Q: What does rev-vdW-DF2 give for an ordered monolayer of the sulfonic acid C10H5F17O3S (R-SO3H → RSO3* + ½ H2, R = 1H,1H,2H,2H-perfluorodecyl) on pristine Au(111) (2.29 molecules per nm², 1 per cell) (remark: not checked against measurements; without the herringbone reconstruction)?
A: The grafting energy per molecule from the vapour onto the ungrafted surface (favourable when negative) is -0.63 eV, the area-normalized reaction energy with respect to the uncoated substrate and the vapor (negative values favorable) is -1.4 eV/nm² and the bare-surface work function Φ_0 is 5.47 eV.

Q: What does HSE06 on r2SCAN geometries give for an O atom (neighbours In at 2.03 Å (which has 5 O), In at 2.12 Å (5 O), In at 2.20 Å (6 O); 2.98 Å from the defect) at interstitial H (charge -1; as H on metal; nearest metals In at 1.8 Å, Zn at 2.6 Å, In at 3.1 Å, Zn at 3.1 Å and Zn at 3.1 Å) in amorphous In-Zn mixed oxide with a molar In-to-Zn ratio of 1:1 (remark: such values missed their lab check; a learned potential made the glass; usually not the lowest form at this charge)?
A: The oxygen-17 quadrupolar coupling C_Q is 5.97 MHz and the η (EFG) is 0.57.

Task: estimate the r2SCAN+rVV10 result for a surface Ga atom (bonded to 3 O, and to N of the adsorbate; 1.1 Å below the adsorbate-free surface's top heavy atom) beside intact adsorbed SiH2(NHtBu)2 on amorphous InGaZnO4 with a surface OH density of 6.9 nm⁻² (coverage 0.43 per nm²) (remark: one small patch, and a learned potential made the glass; the surface is metastable, as it has a lower form; a bond of the surface opens).
Answer: smallest bonded Ga–O distance 1.83 angstrom, maximum bond distance r_max(Ga–O) 1.88 angstrom and surface–adsorbate Ga–N bond length 1.98 angstrom

Q: What does rev-vdW-DF2 on r2SCAN+rVV10 geometries give for the reaction Sn-O + NH3 → Sn-NH2 + H-O of one molecule with one Sn-O bond in SnO2 glass (at one 2.05 Å bond picked for a low transition state, with the attacked Sn bonded to 5 O, and the leaving O to 3 Sn at angles of 106° and 126° to the bond) (remark: barely checked against measurements; a learned potential made the glass; other bonds change too; probably about 0.2 eV too low, to judge by coupled cluster on molecules; the search is unsure in glasses with a metal; the attacked bond doesn't fully break)?
A: The transition-state energy relative to the gas-phase molecule and pristine glass is 0.53 eV.

Task: estimate the HISS + one-dimensional multiphonon theory with HSE06 coupling result for In on Ga's site next to interstitial N in wurtzite GaN (space group P63mc) (net spin 2 μB at charge +1 and 1 μB at charge 0, in a metastable form at charge 0) (remark: the pair isn't bound at some charges; such values missed their lab check badly, and real capture can be far faster).
Answer: direct multiphonon hole capture cross-section at 300 K, charge state 0 1.3e-21 cm²

Q: What does transition-state theory on RPBE//r2SCAN+rVV10 give for the reaction NH2* + H* → NH* + H2(g) (elimination from an adsorbed fragment; the group's H leaves with the other site's H, and its N atom bonds to that site) at two bonded surface atoms (In-NH2 and N-H) on otherwise uncovered (10-10) surface of InN (1.61 nm² cell) (remark: not checked against measurements; a higher saddle may lie on the way; the surface rearranged as it relaxed)?
A: The lg(k/s⁻¹) at 400 °C is -14.7, the lg(k/s⁻¹) at 550 °C is -9.6 and the lg(k/s⁻¹) at 700 °C is -6.1.

Task: estimate the RPBE//r2SCAN+rVV10 result for the reaction O-H* + MoCl5 → O-MoCl4* + HCl (first ligand exchange) on monoclinic HfO2(-111) with hydroxyl coverages of 2.3 OH/nm² (terminal) and 2.3 OH/nm² (bridging) (1.31 nm² cell) (remark: r2SCAN+rVV10 missed its lab check on barriers; a higher saddle may lie on the way; a lower path may exist; other bonds change too).
Answer: E_a from the adsorbed state 1.25 eV

Task: estimate the HSE result for In on Hf's site near the interface of amorphous HfO2 on amorphous InGaZn4O7 (0.7 Å into the amorphous HfO2 from interface 1, at a site bonded to 5 O) (remark: one site in one model; a metastable level; involves a charge at which the stack's own anions bond to each other; this method missed its lab check).
Answer: ε(+1/0) − E_VBM, a-InGaZn4O7 1.64 eV, (+1/0) charge transition level below the CBM of amorphous InGaZn4O7 0.84 eV, ε(+1/0) − E_VBM, a-HfO2 1.36 eV and (+1/0) charge transition level below the CBM of amorphous HfO2 4.19 eV

Task: estimate the RPBE on r2SCAN geometries result for one impact of a neutral 75 eV Ar atom on bare W(110) (incident along the normal, aimed at a point 0.1 Å from the highest W atom, on a line that passes 0.10 Å from W at the top and 1.48 Å from W 2.1 Å below the top, slab at 0 K) (remark: not checked against measurements; a longer run might end differently; one trajectory, not a mean).
Answer: reaction energy for initial slab + free projectile → relaxed slab + outgoing species at rest 4.08 eV

Task: estimate the HSE06-D3(BJ)//r2SCAN+rVV10 result for the reaction Hf* + 4 F* + 2 Htfac(g) → Hf vacancy + HfF2(tfac)2(g) + 2 HF(g) (tfac = trifluoroacetylacetonate) at a top Hf atom (originally bonded to 6 F) on (100) HfF4 (1.52 nm² cell) (remark: r2SCAN+rVV10 missed its lab check on which materials etch).
Answer: overall reaction energy per atom removed 2.74 eV

Task: estimate the ωB97X-D3(BJ) result for the bimolecular gas-phase exchange InCl3 + Ga(CH3)3 → In(CH3)Cl2 + Ga(CH3)2Cl.
Answer: r(In–Cl) of the reacting bond in the first reactant 2.28 angstrom, BO_Mayer(In–Cl) of the reacting bond in reactant 1 1.06, In Hirshfeld charge (first reactant) 0.67 e, internuclear distance of the reacting Ga–C bond in the second reactant 1.97 angstrom, Mayer bond order (MBO) of the reactive Ga–C bond in the second reactant 1.03 and charge on the gallium centre in the second reactant by Hirshfeld partitioning 0.52 e

Q: What does HISS give for the (Ca_Ga + V_O) complex in β-Ga2O3 (on the O site with 3 Ga neighbours at a mean 1.91 Å and the Ga site with 6 O neighbours at a mean 2.00 Å, net spin 0 μB at charge +1 and 1 μB at charge 0) (remark: one charge is never the lowest (negative U); one vibration describes it poorly; from an extrapolated curve; such barriers missed their lab check, and real ones can be far lower)?
A: The classical electron-capture energy barrier from the crossing of the configuration-coordinate curves, initial charge +1 is 0.23 eV and the nonradiative electron capture barrier in the Marcus approximation, charge state +1 before capture is 0.12 eV.

Q: What does binary-encounter-Bethe (BEB) theory on Hartree-Fock orbitals with an ωB97M-V threshold give for gaseous Se(NH2)(NEt2) (name: amido(diethylamido)selenium) (remark: not checked against measurements)?
A: The Maxwellian-averaged ionization rate coefficient at an electron temperature of 2 eV is 6.5e-16 m³/s, the Maxwellian-averaged ionization rate coefficient at an electron temperature of 3 eV is 4.5e-15 m³/s, the Maxwellian-averaged ionization rate coefficient at an electron temperature of 5 eV is 2.7e-14 m³/s and the Maxwellian-averaged ionization rate coefficient at an electron temperature of 10 eV is 1.3e-13 m³/s.

Q: What does r2SCAN ΔSCF on r2SCAN+rVV10 geometries give for an N atom (bonded to 2 C and Si, and to Si of the surface; N-C 1.51 to 1.52 Å, N-Si 1.93 Å, N-surface Si 1.86 Å) of intact adsorbed SiH2(NEt2)2 on bare β-Si3N4(0001) (coverage 0.67 per nm²) (remark: not checked against measurements; the surface is metastable, as it has a lower form; partly dissociated, with a bond stretched by over 18%; at best metastable, as a reacted form is lower)?
A: The N 1s ΔE_B vs. gas-phase BDEAS N bonded to 2 C and Si is 1.60 eV, the initial-state part of the N 1s shift (relative to N bonded to 2 C and Si in gaseous SiH2(NEt2)2) is 2.95 eV and the final-state (screening) part of the N 1s shift (relative to N bonded to 2 C and Si in gaseous SiH2(NEt2)2) is -1.35 eV.

Task: estimate the optB86b-vdW on r2SCAN geometries result for Mn migration by the vacancy mechanism in Ni2Si (space group Pnma) (on Ni's site, paired with a vacancy of Ni, axes b < a < c) (remark: not checked against measurements; activation energies built on it missed their lab check).
Answer: activation energy for migration in the [010] direction 1.38 eV, upper bound on the migration barrier within the (100) plane 1.57 eV, upper bound on the migration barrier for three-dimensional diffusion 1.65 eV and highest transition-state energy among the impurity hops, referenced to the ground-state impurity–vacancy complex 1.65 eV

Q: What does ωB97M-V/C-PCM//B3LYP-D4 give for B-N bond hydrolysis (aq) of the BN cluster model B(NH2)(OH)-NHB(NH2)2 (3 further explicit waters, in pure water, associative path) (remark: this method missed its lab check)?
A: The free energy of the pre-reaction complex with respect to the isolated reactants at 25 °C is 21.5 kJ mol⁻¹, the Gibbs free energy of the first intermediate (adduct) relative to the separated reactants at 25 °C is 79.3 kJ mol⁻¹, the G(TS2, 3 H transfers) − G(separated reactants) at 25 °C is 90.5 kJ mol⁻¹, the ΔG(IM2) relative to isolated reactants (adduct, T = 25 °C) is 14.0 kJ mol⁻¹, the ΔG(separated reactants → adduct IM3) at 25 °C is 45.0 kJ mol⁻¹ and the ΔG(TS4) vs. separated reactants (H transfer, 25 °C) is 43.7 kJ mol⁻¹.

Q: What does r2SCAN with HSE06 band edges give for a Pd_La center in cubic La2O3 (on the 8a site with 6 O neighbours at a mean 2.45 Å, in the growth that favours it most, with chemical potentials relative to the elements of -0.51 eV for Pd and -7.53 eV for La) (remark: not checked against measurements)?
A: The defect formation energy at mid-gap is 2.35 eV.

Task: estimate the DD-PBE0 on HSE06 geometries result for the (F_O + La_Hf) complex in HfZrO4 (space group Pc) (polar orthorhombic phase, Hf and Zr in alternate (001) planes, charge +1, spin 1/2, on the O site with 1 Hf and 2 Zr at a mean 2.11 Å, about C1 symmetry, nucleus: Hf with 7 O at 2.02 to 2.27 Å, 2.1 Å from the atom with the most spin) (remark: a lower, rearranged state exists; the isotropic part lacks core polarization).
Answer: ¹⁷⁷Hf isotropic hyperfine parameter a_iso -24.2 MHz and ¹⁷⁷Hf anisotropic hyperfine parameter b (A∥ = a + 2b) -0.81 MHz

Task: estimate the harmonic transition-state theory on rev-vdW-DF2 result for dissociation of adsorbed Si3H8 into SiH3SiH2SiH2* and H* on the Ni/Si-terminated (111) surface of NiSi at a Cp precoverage of 1.9 nm⁻² (1.54 nm² cell) (remark: this method missed its lab check on clean surfaces' barriers; getting through the layer probably has a higher barrier).
Answer: log10(k_f/s⁻¹) at 200 °C 10.8, log10(k_f/s⁻¹) at 300 °C 11.0, log10(k_f/s⁻¹) at 400 °C 11.1, common logarithm of the rate constant of the back reaction in s⁻¹ per site, at 300 °C and unit coverages 0.7 and log10(reaction probability per collision from the gas) at 300 °C, site blocking by the layer ignored -0.9

Task: estimate the r2SCAN+rVV10 result for a free-standing (0001) film of 6 cation layers cut from wurtzite (P63mc) ZnO (2×2 cell, with 1 × (F⁻ added on the positive face and H⁺ added on the negative face) per 36 Å² cell) (remark: not checked against measurements).
Answer: polar displacement at the film center normalized to the bulk value (along the bulk polar direction) 76 %, magnitude of the in-plane cation–anion polar displacement at the film center 0.000 angstrom and mid-film polar displacement δ_z (cations relative to anions, z toward the positive face) 0.473 angstrom

Task: estimate the RPBE on r2SCAN geometries result for Cu diffusion via vacancies in orthorhombic RhSi (space group Pnma) (on Rh's site, paired with a vacancy of Rh, axes b < a < c, rich limits set by the pure elements or spontaneous vacancies, ignoring other compounds) (remark: the same calculation in r2SCAN missed its lab check; an upper bound; diffusion in real samples may be far faster).
Answer: activation energy for diffusion including vacancy formation in the rhodium-rich limit 5.08 eV and activation energy for diffusion including vacancy formation in the silicon-rich limit 3.50 eV

Task: estimate the HSE result for Ga on Mg's site next to a vacancy of Mg in MgO (space group Fm-3m) (charge +1, spin 1, about C2v symmetry, nucleus: Ga with 6 O at 1.97 to 2.10 Å, part of the defect, 3.57 Å from the atom with the most spin) (remark: the isotropic part lacks core polarization).
Answer: smallest-magnitude principal value of the ⁶⁹Ga hyperfine tensor -1.94 MHz, intermediate-magnitude principal value of the ⁶⁹Ga hyperfine tensor -2.40 MHz and ⁶⁹Ga principal hyperfine coupling constant (largest in magnitude) -2.82 MHz

Q: What does transition-state theory with Eckart tunneling on r2SCAN-D4//ωB97X-D3(BJ) give for the gas-phase ligand exchange TiBr4 + In(CH3)3 → Ti(CH3)Br3 + In(CH3)2Br (remark: not checked against measurements; part of the path wasn't followed, so the barrier may be higher)?
A: The common logarithm of the high-pressure limiting rate coefficient in cm³ molecule⁻¹ s⁻¹ at 100 °C is -16.8, the common logarithm of the high-pressure limiting rate coefficient in cm³ molecule⁻¹ s⁻¹ at 200 °C is -16.5, the common logarithm of the high-pressure limiting rate coefficient in cm³ molecule⁻¹ s⁻¹ at 300 °C is -16.3 and the common logarithm of the high-pressure limiting rate coefficient in cm³ molecule⁻¹ s⁻¹ at 400 °C is -16.1.

Task: estimate the ωB97M-V/SMD//B3LYP-D4 result for the first intermediate in the aqueous cleavage of the Si-N bond of Si(NH2)(OH)2-N(SiH3)2 (a cluster model of silicon nitride) by F⁻ with NH4⁺ (3 further explicit waters, etchant at 1 mol/L, its parts already together, associative path; at this point: adduct).
Answer: Si(central)–N(leaving) Wiberg index 0.69, IAO charge on the central Si atom 1.84 e, IAO charge on the leaving N -1.34 e and new-bond Si–F Wiberg index 0.49

Q: What does binary-encounter-Bethe (BEB) theory on Hartree-Fock orbitals with an ωB97M-V threshold give for gaseous SiH3(CF3) (name: (trifluoromethyl)silane) (remark: this method missed its lab check)?
A: The peak electron-impact TICS is 7.89 Å².

Q: What does r²SCAN give for the (B_Be + H_i) complex in wurtzite BeO (charge -2) (remark: such values missed their lab check, which had only other elements; functionals differ on Be's initial-state shifts)?
A: The initial-state Be 1s core-level binding-energy shift relative to the perfect crystal (single atom 2.8 Å from the defect center, lower value of the 2 inequivalent sites at that distance) is -1.48 eV, the initial-state chemical shift of the beryllium 1s binding energy, referenced to the perfect lattice, for the atom with the higher value of 2 distinct kinds lying 2.8 Å from the centre of the defect is -1.01 eV and the Be 1s binding energy shift relative to defect-free bulk in the initial-state approximation (single atom 3.0 Å from the defect centre) is -1.47 eV.

Task: estimate the RPBE//r2SCAN+rVV10 result for the etch step *AlCl2 + HCl(g) → *AlCl2-Cl + H (on 1 Cl) (HCl splitting its H-Cl bond; once the site has reacted with 2 HCl) on α-Al2O3 (1-102) surface without adsorbates (1.22 nm² cell) (remark: not checked against measurements; a lower path may exist; other bonds change too; the product isn't quite the equation's).
Answer: reverse activation energy 0.46 eV

Q: What does HSE06 ΔSCF on r2SCAN+rVV10 geometries give for a C atom (in a molecule with no bond to the surface; bonded to O and 2 C; one of 2 alike) of intact adsorbed acetylacetone (enol) on α-cristobalite SiO2(101) with 4.9 single silanols per nm² (coverage 0.61 per nm²) (remark: not checked against measurements)?
A: The C 1s CLS relative to the C bonded to O and 2 C in gas-phase acetylacetone (Hacac), with C–O bond 1.25 Å and C–C bonds 1.43 to 1.50 Å is 0.36 eV.

Task: estimate the transition-state theory on rev-vdW-DF2//r2SCAN+rVV10 result for the reaction H(g) + NH2* → NH* + H2(g) (abstraction by a radical) at a surface C atom on otherwise H-covered diamond(111) (a neighbouring C bears H, 0.88 nm² cell) (remark: r2SCAN+rVV10 missed its lab check on barriers).
Answer: common logarithm of the barrier-crossing frequency per free site, in s⁻¹, from the gas at 1 Torr and 700 °C 5.1, common logarithm of the barrier-crossing frequency per free site, in s⁻¹, from the gas at 1 Torr and 900 °C 5.1 and common logarithm of the barrier-crossing frequency per free site, in s⁻¹, from the gas at 1 Torr and 1100 °C 5.1

Task: estimate the BEEF-vdW on rev-vdW-DF2 geometries result for an ordered monolayer of the thiol C6HF5S (R-SH → RS* + ½ H2, R = pentafluorophenyl) on pristine Al(111) (3.63 molecules per nm², 2 per cell) (remark: this kind of calculation missed its lab check; such changes were mostly too negative; a thicker slab binds a little more weakly).
Answer: work function change upon coating 0.99 eV

Task: estimate the HSE result for the (Sb_Ge + O_i) complex in diamond-cubic Ge (at the measured lattice, charge +1, C1 symmetry, local vibrational mode: the 2nd highest of 2).
Answer: harmonic vibrational frequency (64-site supercell, single k-point) 436 cm^-1

Task: estimate the r²SCAN result for a Ga atom (bonded to 5 O at 1.89 to 2.13 Å) in amorphous In-Ga-Zn oxide (In:Ga:Zn = 2:3:1) (defect-free, quenched sample 4) (remark: such values missed their lab check; a learned potential made the glass).
Answer: ⁷¹Ga quadrupole coupling constant (C_Q) -11.2 MHz and η (EFG) 0.63